DFT results

diamond cubic Si, interstitial boron, defect charge of -1; DFT (PBEsol) (remark: rough, as its electronic state depends on the k-points); minimum boron–silicon separation r_min 1.96 Å; distance between B and its 2nd closest neighboring Si atom 2.00 Å; distance from B to each of its 3rd to 4th closest Si neighbors 2.06 Å